{"compound": "aluminum antimonide (AlSb)", "system": "Cd_Al defect", "method": "r²SCAN+rVV10", "remark": "this charge state isn't settled", "nearest-neighbour Cd–Sb distance, charge state 0 [Å]": 2.67, "displacement of Cd from the lattice site in charge state 0 [Å]": 0.25}